Crystal	Space group	System	Method	Remark	Result
hydroxylated (0001) surface of wurtzite ZnO with 5.6 bridging OH groups per nm²	-	surface O atom (bonded to H and Zn, and to Zn of the adsorbate; 0.6 Å above the adsorbate-free surface's top heavy atom) beside the adsorbed product of the step O-ZnEt* + N2O → O-Zn(OEt)* + N2 (earlier: ZnEt2 binds at O-H and loses Et as C2H6), 0.92 nm⁻² coverage	r2SCAN ΔSCF on r2SCAN+rVV10 geometries	its lab check passed, but had no case like this; the slab has an unscreened polarization field; the slab's own field lowers the top's lines by roughly 0.2 eV against the substrate's; the product may have lower forms	core-level O 1s binding energy (from the vacuum level of the adsorbate-free surface, calibrated to one measured line) 534.84 eV; core-level O 1s binding-energy shift (relative to the substrate's own line) 1.57 eV; initial-state part of the O 1s shift (relative to the substrate's own line) 0.34 eV
cubic CoSi2	Fm-3m	interstitial vanadium diffusion	PBEsol on r2SCAN geometries	not checked against measurements	migration barrier (in all three dimensions) 3.28 eV; solution energy at the highest saddle (against bulk V) 2.32 eV
rhombohedral perovskite LaAlO3	-	substitutional nitrogen impurity at the oxygen site, N↑ − N↓ equivalent to 1 μB at q = +4 and 0 μB at q = +3	HISS	it has rearranged away from the named sites; such values missed their lab check	vertical emission energy if radiative (electron capture at charge +4) 3.38 eV; vertical photoionization energy (hole release from charge +4) 2.77 eV
surface reaction NbI5(a) → NbI4(a) + I(a) on the Si termination of NbSi2(10-12) in the presence of 13.7 preadsorbed Si atoms per nm²	-	A = 1.53 nm²	rev-vdW-DF2	this method missed its lab check on clean surfaces' barriers; the surface itself rearranges; the layer has a lower arrangement that the search missed; the barrier may be too high, as the path starts above the reactants' lowest state; no saddle was found on the path	energy of the proposed path's top above the adsorbed reactant 0.31 eV
clean InP(111)A-(2×2) surface	-	reaction H2O(g) → OH* + H* (dissociative adsorption; OH goes to the In atom and H to the P atom) at two bonded surface atoms (bare In and bare P), surface supercell of 1.80 nm²	r2SCAN+rVV10	-	Bader charge of the reacting In atom at the transition state 1.10 e; Bader charge of the reacting P atom at the transition state -0.69 e; Bader charge of the reacting O atom at the transition state -1.17 e; Bader charge of the reacting H atom at the transition state 0.14 e
ScF3(100) at its fivefold site	-	ligand transfer F* + BBr3 → Br* + BFBr2, which hands Br to a top Sc atom (originally bonded to 5 F), 1.62 nm² cell	ωB97M-V//r2SCAN+rVV10	r2SCAN+rVV10 missed its lab check on barriers; a higher saddle may lie on the way; a lower path may exist; a more strongly bound state lies off this path; the saddle covers only a later part of the step	overall barrier (largest rise from any state to a later one, desorption included) 1.46 eV
SiC	F-43m	in compression along [111], other stresses relaxed	r2SCAN	-	strain energy (at 0.8% compressive strain) 1.2 meV/atom; strain energy (at 2% compressive strain) 7.6 meV/atom; strain energy (at 4% compressive strain) 31.0 meV/atom; strain energy (at 6% compressive strain) 71.4 meV/atom; strain energy (at 8% compressive strain) 129.6 meV/atom; strain energy (at 10% compressive strain) 206.6 meV/atom
amorphous indium gallium zinc oxide with an atomic ratio of In:Ga:Zn = 3:1:1	-	In atom (bonded to 5 O; 3.66 Å from the defect) at an O vacancy with one H 3.4 Å away (charge -1; as H on metal; the missing O was bonded to 2 In, 1 Ga and 1 Zn; the metals nearest to the vacant site are In at 1.9 Å, In at 1.9 Å, In at 2.5 Å, Zn at 2.5 Å and Ga at 3.3 Å)	r2SCAN	not checked against measurements; a learned potential made the glass; metals trap two of the electrons, and in HSE06 such forms are almost never as stable as charge +1; without the cell's charged background, about 0.2 eV higher per unit of positive charge; with the core hole its sign may differ	initial-state In 1s binding-energy shift (relative to its element's mean in the defect-free film) 0.27 eV; initial-state In 1s binding-energy shift (relative to the same atom without the defect) -0.19 eV
amorphous Ga2O3	-	O atom (bonded to 3 Ga; to 4 Ga without the defect; 2.30 Å from the defect) at an O vacancy holding one H (charge +1; as H on metal; the missing O was bonded to 3 Ga; nearest metals Ga at 1.9 Å, Ga at 2.1 Å, Ga at 2.1 Å, Ga at 3.0 Å and Ga at 3.2 Å)	r2SCAN	such values missed their lab check; a learned potential made the glass	quadrupole coupling C_Q of ¹⁷O 4.41 MHz; field-gradient asymmetry η 0.10
the reaction Ru(cymene)(chd)* → Ru(cymene)* + chd* on Ru(10-15) precovered with 0.6 cymene per nm²	-	1.69 nm² cell, chd: 1,3-cyclohexadiene, cymene: p-cymene	optB88-vdW//rev-vdW-DF2	the same calculation in rev-vdW-DF2 missed its lab check on clean surfaces' barriers; an adsorbate's ring lies on the surface, and has nearly left its metal; it may split as it lands; the barrier may be far too high, as the path may not begin at the reactant's lowest pose; the layer rearranges into a higher form than its reference, and a lower one may exist; close to its periodic image, so may depend on the cell's size; the search may have missed a lower arrangement of the layer	activation barrier from the adsorbed reactant 0.99 eV
fluorinated monoclinic HfO2(-111), with 18.3 F per nm²	-	one impact of a neutral 25 eV Ar atom, incident along the normal, on a line that passes 1.88 Å from F 1.8 Å above the top and 1.18 Å from F 1.2 Å above the top, slab at 0 K, depths below the host's highest atom, negative above it	r2SCAN molecular dynamics	the total energy wasn't well conserved; one trajectory, not a mean	gain in potential energy (at 37.9 fs) 8.58 eV; gain in potential energy (at 71.5 fs) 14.84 eV; gain in potential energy (at 130.7 fs) 15.25 eV; gain in potential energy (at 157.1 fs) 14.19 eV; gain in potential energy (at 184.1 fs) 13.99 eV; gain in potential energy (at 237.9 fs) 11.31 eV
amorphous InGaO_x (In/Ga = 1/2)	-	O atom (bonded to 1 In and 2 Ga; 3.85 Å from the defect) at an O vacancy (charge 0; the missing O was bonded to 3 Ga; nearest metals Ga at 1.5 Å, In at 2.2 Å, Ga at 2.8 Å, Ga at 2.9 Å and Ga at 3.4 Å)	r2SCAN	such values missed their lab check; a learned potential made the glass	quadrupole coupling C_Q of ¹⁷O 5.54 MHz; field-gradient asymmetry η 0.64
amorphous Si3N4 with NH2 and NH surface densities of 4.3 and 4.3 nm⁻²	-	etch step (*N)SiF3 + HF(g) → *NH + SiF4(g) (HF breaking the last Si-N back bond, with a neighbouring group of the surface as the proton's relay; once the site has reacted with 2 HF; the site also has a dative bond to *NH2), pentacoordinate Si, starting bonds 1.61/1.61/1.63 Å to F and 1.73/2.15 Å to N, dissociation of the 1.73 Å bond, 1.16 nm² per cell	HSE06-D3(BJ)//r2SCAN+rVV10	not checked against measurements; one patch of a glass that a learned potential made; one site of one small amorphous model; the surface is metastable, as it has a lower form	adsorption energy before reaction (negative if bound) -0.84 eV
rutile GeO2	P42/mnm	Nb migration by the vacancy mechanism, path: the lowest for long-range travel along one line, on Ge's site, paired with a vacancy of Ge, charge -3	r2SCAN	not checked against measurements	migration barrier 4.25 eV
clean In2O3(111) (bixbyite, space group Ia-3)	-	S atom (in SH; bonded to H, and to 2 In of the surface) of reacted H2S (split into SH (on In) and H (on O)), 0.56 nm⁻² coverage	r2SCAN ΔSCF on r2SCAN+rVV10 geometries	not checked against measurements; other products may be lower	core-level S 2p3/2 binding-energy shift (relative to S bonded to 2 H in gaseous H2S) -2.84 eV; initial-state part of the S 2p3/2 shift (relative to S bonded to 2 H in gaseous H2S) -0.11 eV; final-state (screening) part of the S 2p3/2 shift (relative to S bonded to 2 H in gaseous H2S) -2.73 eV
amorphous In-Ga oxide (In:Ga = 1:1)	-	O atom (neighbours Ga at 1.87 Å (which has 4 O), In at 2.00 Å (4 O), In at 2.25 Å (5 O); 2.16 Å from the defect) at an O vacancy (charge +2; the missing O was bonded to 3 In and 1 Ga; nearest metals In at 2.3 Å, Ga at 2.4 Å, In at 2.6 Å, In at 2.8 Å and In at 3.8 Å)	r2SCAN	such values missed their lab check; a learned potential made the glass	quadrupole coupling C_Q of ¹⁷O 6.94 MHz; field-gradient asymmetry η 0.28
sublimation Zn2(C9H18NO)2(Et)2(s) → Zn2(C9H18NO)2(Et)2(g) (C9H18NO has SMILES CC1(C)CCCC(C)(C)N1[O-])	-	molecular crystal (P-1, 1 f.u. per primitive cell), disordered crystal modelled with a single ordered arrangement	rev-vdW-DF2	this method missed its lab check on differences between like compounds; this functional's sublimation energies depend on the pseudopotentials	static sublimation energy (no vibrations) 148.0 kJ/mol; sublimation enthalpy at 298 K 144.8 kJ/mol; energy to separate the crystal into unrelaxed molecules 152.4 kJ/mol; energy change of a free molecule on relaxing from its shape in the crystal -4.4 kJ/mol
amorphous indium gallium zinc oxide with an atomic ratio of In:Ga:Zn = 5:1:6	-	O atom (bonded to 1 In and 3 Zn; 3.16 Å from the defect) at an O vacancy holding two H (charge 0; as one H on metal and a hydroxyl; the missing O was bonded to 2 In and 1 Ga; nearest metals Ga at 1.9 Å, In at 2.3 Å, In at 2.5 Å, Zn at 3.2 Å and Zn at 3.8 Å)	LAK on r2SCAN geometries	such values missed their lab check; a learned potential made the glass; it may ionize in a larger cell	quadrupole coupling C_Q of ¹⁷O -2.73 MHz
interstitial H near the interface of amorphous Al2O3 on SnO(001)	-	0.0 Å into the SnO from interface 1, bonded to 1 O at charge +1, bonded to 1 Sn at charge -1, Fermi level at the VBM of SnO, against H2 molecules	HSE06+D3(BJ)	one site in one model; not checked against measurements	formation energy (charge -1) 1.15 eV
rearranged form of amorphous Al2O3 with OH, then modified (added HF: 7.2 per nm²)	-	recoil ejection of AlF2 from the surface, kick along the outward normal to the group AlF2 as a whole, which has 1 Al-O and 2 Al-F bonds to the surface and whose Al lies 1.99 Å below the highest atom, 1.11 nm² cell at 0 K	r2SCAN molecular dynamics	not checked against measurements; it probably comes clear as an ion, and the cost of making it neutral is counted; may be off, as the trajectory didn't conserve energy well; a learned potential made the glass; the threshold for a recoil of one of its atoms alone could be quite different	threshold recoil energy (at which the Al leaves as AlF3) 11.0 eV
gas-phase dissociation La(NH2)(NMe2)2 → La(NH2)(NMe2) + NMe2	-	-	ωB97M-V//ωB97X-D3(BJ)	not checked against measurements	bond dissociation energy at 0 K 3.52 eV
amorphous GaZnO_x (Ga/Zn = 1/2)	-	hydroxyl's O at interstitial H (charge +1)	HSE06 on r2SCAN geometries	such values missed their lab check; a learned potential made the glass; most sites include a lasting rearrangement of the glass	size of the quadrupole coupling C_Q of ¹⁷O (mean over 27 sites) 5.82 MHz; size of the quadrupole coupling C_Q of ¹⁷O (lowest of 27 sites) 4.25 MHz; size of the quadrupole coupling C_Q of ¹⁷O (highest of 27 sites) 7.44 MHz; scatter (1σ) of the size of the quadrupole coupling C_Q of ¹⁷O (over 27 sites) 0.89 MHz; size of the quadrupole coupling C_Q of ¹⁷O (mean over the 7 sites where it's bonded to 1 Ga and 1 Zn) 6.34 MHz; size of the quadrupole coupling C_Q of ¹⁷O (mean over the 6 sites where it's bonded to 1 Ga and 2 Zn) 5.16 MHz
the gas-phase protolysis Si(CH3)2(NH2)2 + NH3 → Si(CH3)(NH2)3 + CH4	-	-	r2SCAN-D4//ωB97X-D3(BJ)	-	reaction enthalpy at 298 K -70.7 kJ/mol
uncovered hexagonal La2O3(0001)	-	band of the La-O stretch of O bonded to La and Mo (mixed with the Mo-O stretch of O bonded to three La and Mo; the higher in wavenumber of 2 such; one mode per cell) at the reacting site after the step MoO2Cl2 → MoO2Cl* + Cl*, simulation cell of 1.2 nm²	PBEsol	such values missed their lab check in r2SCAN+rVV10; the product may have lower forms	harmonic wavenumber 463 cm-1